Calculated properties

According to r2SCAN meta-GGA, TlLuTe<sub>2</sub> [P6<sub>3</sub>/mmc] has a mean electron effective mass of 0.30 m_e.
At the TASK level, ordered W<sub>0.5</sub>Mo<sub>0.5</sub>Se<sub>0.25</sub>Te<sub>1.75</sub> [P3m1] ([1-100] axis strained uniaxially by +2%) shows a mean electron effective mass of 0.68 m_e.
According to mTASK, C<sub>6</sub>H<sub>12</sub>N<sub>2</sub>S<sub>4</sub> [P-1] (4 GPa) has a mean electron effective mass of 0.45 m_e.
According to DFT (PBEsol), Mg<sub>3</sub>SnSe<sub>2</sub>Te<sub>2</sub> [R3m] ((11-20) in-plane biaxial strain of +1.2%) (remark: doubtful: the gap is so narrow that the bands may be inverted) has a mean electron effective mass of 0.24 m_e.